Simulation summary

According to scalar-relativistic Hartree-Fock, an isolated pair of neutral Cd and Bi atoms (lowest electronic state found, head-on collision, by centre-of-mass energy) (remark: not checked against measurements) has an apsis of the collision at 300 eV of 1.039 Å, an apsis of the collision at 1000 eV of 0.775 Å and an apsis of the collision at 3000 eV of 0.568 Å.
According to r²SCAN+rVV10, one H2 molecule on free-standing monolayer 1H-MoS2 with O in place of one S of the upper face (in its physisorption well on the upper side) has a height of its centre of mass above the sheet's mid-plane of 3.89 Å, an in-plane c.m. offset from the middle of the defect of 0.06 Å, an acute angle between the molecule's axis and the sheet's normal of 5 degrees, a Bader charge of the molecule of 0.00 e, a minimum molecule–sheet distance d(H_mol–O_sheet) of 2.43 Å and a H-H bond length in the molecule of 0.745 Å.
At the PBE0-D3(BJ) level, the gas-phase reaction GeH2I2 → GeHI2 + H shows a bond dissociation energy at 298 K (as an enthalpy) of 303.5 kJ/mol and an entropy of reaction at 298 K and 1 bar of 124 J/(mol K).
According to rev-vdW-DF2, the decomposition of surface-bound SiHN(CH3)2 to surface-bound N(CH3)2 and SiH on silicon-terminated NbSi2(10-12) (remark: the barrier may be too low, as DFT didn't follow the whole path) has a dTS(N-Si), breaking bond of 2.49 Å, a magnitude of the TS imaginary frequency with the slab atoms held fixed of 92 cm-1, a Bader charge on the adsorbate in the transition state (net) of -0.75 e and a zero-point vibrational energy correction to the forward reaction barrier of -0.04 eV.
At the r²SCAN with HSE06 band edges + a polaron self-interaction correction level, Ir replacing Al in B3 AlAs (in the growth that favours it most, with chemical potentials relative to the elements of -1.11 eV for Ir and -0.96 eV for Al) (remark: not checked against measurements) shows a defect formation energy of the +1 charge state for EF at the valence band edge of 2.19 eV.
According to transition-state theory on r²SCAN+rVV10, the etch step NF3(g) → 2 F (each on 3 Co) + NF (on 3 Co) (NF3 breaking its N-F bond) on bare Co(0001) (0.84 nm² cell) (remark: not checked against measurements) has a log10 of the rate per vacant site in s⁻¹ for barrier crossing from the gas phase, 1 Torr and 600 °C of 4.2.
At the optB88-vdW//r²SCAN+rVV10 level, the reaction [C4H7O]* + Ru(tmm)(CO)3 → [C4H7O]Ru(tmm)(CO)2* + CO (Ru(tmm)(CO)3 = tricarbonyl(trimethylenemethane)ruthenium) at a full inhibitor layer of butanal (bound by butanal → C4H7O* + ½ H2; 4.0 per nm²), less one molecule per cell, on bare W(110) (1.48 nm² cell) (remark: not checked against measurements; from a constrained structure, not a true saddle) shows a transition-state level, with the zero of energy at the separated reactants of -0.10 eV and an ETS − EIS, with the adsorbed state as initial state (IS) of 0.91 eV.
According to harmonic transition-state theory on optB88-vdW//rev-vdW-DF2, NH2 dissociation to NH + H on Mo(110) with 7.1 preadsorbed NH per nm² (1.12 nm² cell) (remark: the same calculation in rev-vdW-DF2 missed its lab check on clean surfaces' barriers; the layer has a lower arrangement that the search missed; the barrier may be too high, as the path starts above the reactants' lowest state; the layer rearranges into a lower form than its reference; the search may have missed a lower arrangement of the layer) has a log10 k_fwd (s⁻¹) at 200 °C of 7.6, a log10 k_fwd (s⁻¹) at 300 °C of 8.5 and a log10 k_fwd (s⁻¹) at 400 °C of 9.2.
According to rev-vdW-DF2, the reaction Mo((CH3)3CN)2(N(CH3)2)2* → Mo((CH3)3CN)2(N(CH3)2)* + N(CH3)2* on Si-terminated hexagonal MoSi2(10-11) (remark: this method puts whole depositions too far uphill) has a reaction energy with each species adsorbed separately of -1.70 eV.
At the r²SCAN on r²SCAN+rVV10 geometries level, an isolated GaN(0001) slab of 10 cation planes built from the P6_3mc wurtzite phase (bare) (remark: not checked against measurements; the relaxation didn't fully converge; unsure, as the film's gap is nearly or fully closed in r2SCAN+rVV10) shows a ΔE_vac (P+ surface minus P− surface) of -1.58 eV.
At the ωB97X-D3(BJ) level, gaseous Hf(NH3) (name: amminehafnium) shows a d(Hf–N) of 2.428 Å.
At the DD-PBE0 + transition-state theory with r²SCAN prefactors level, interstitial H in amorphous Ga-Zn oxide (Ga:Zn = 1:1) (mean over sites) (remark: a learned potential made the glass; not checked against measurements; in r2SCAN it would probably ionise first at some sites; a larger cell would probably lower r2SCAN's barrier at some sites) shows an order of magnitude (log10) of the per-second rate of the lowest-barrier hop from H on metal to hydroxyl at 100 °C, charge -1 of -5.4, an order of magnitude (log10) of the per-second rate of the lowest-barrier hop from H on metal to hydroxyl at 250 °C, charge -1 of 0.0 and an order of magnitude (log10) of the per-second rate of the lowest-barrier hop from H on metal to hydroxyl at 400 °C, charge -1 of 3.1.